DFT results

1. amorphous InGaZnO4, Ga atom (bonded to 5 O; 2.42 Å from the defect) at interstitial H (charge -1; as H on metal; nearest metals In at 1.7 Å, Ga at 2.4 Å, In at 2.6 Å, In at 3.1 Å and In at 3.2 Å): HSE06 on r²SCAN geometries (remark: such values missed their lab check; a learned potential made the glass; usually not the lowest form at this charge) gallium-71 quadrupolar coupling C_Q 18.9 MHz